## monoclinic Ca6Si2SO (#12)
AM05 results
calculated band gap: 0.60 eV

## β-Ti3Au (Pm-3n), Mo substituting for Au, 1 in 8
HSE06 results
remark: doubtful: it includes the strain energy of another functional's geometry
substitution energy E_sub: 2.05 eV

## trirutile NiTa2O6, Fe_Ni center, 1/4 substitution
PBEsol results
cell parameter a: 4.738 Å
unit-cell edge length c: 9.003 Å
average distance from the dopant site to its 6 nearest neighbors: 2.071 Å
change in cell volume per atom: 0.529 %

## D88 Ti5Si3, substitutional vanadium on the Si site, 1/12 substitution
r2SCAN results
DOS near EF (about ±0.4 eV): 0.727 states/eV per atom

## orthorhombic CdHg3SSe3 (#38)
MACE-MPA-0 (machine-learned potential) results
incompressibility: 41 GPa

## triclinic InGaAl3Sb5 (#1), Zn_Al center (site 3 of 3), 1/9 substitution
PBEsol results
remark: doubtful
substitution energy E_sub: 0.40 eV

## tetragonal OsO2Cl2 (#139), 2D slab, 3 layers thick
HISS results
remark: doubtful
magnetic moment per atom: 0.22 μB per atom

## stannite Cu2ZnGeSe4 (I-42m), Mn substituting for Zn, 1 in 4
r2SCAN results
substitution energy E_sub: -0.21 eV